First-principles data

According to r2SCAN+rVV10, the Wulff shape of antipolar orthorhombic (Pbca) Hf0.5Zr0.5O2 (long axis a, with water at a chemical potential of -1.0 eV from a free molecule's energy at 0 K, built from the faces (001), (010), (011), (100), (201), (210), (211)) (remark: not checked against measurements) has an area share of the (211) faces of 57 %, an area share of the (100) faces of 15 %, an area share of the (001) faces of 14 %, an area share of the (010) faces of 13 %, an area share of the (011) faces of 0.0 % and an area share of the (201) faces of 0.0 %.